Simulation summary

- Hf₂Ti₂CrN₅ in Imm2: LDA (remark: doubtful: it includes the strain energy of another functional's geometry) enthalpy of formation -1.9 eV/atom
- Hf5WN6 in P4/mmm: PBE (remark: doubtful: it includes the strain energy of another functional's geometry) enthalpy of formation -1.5 eV/atom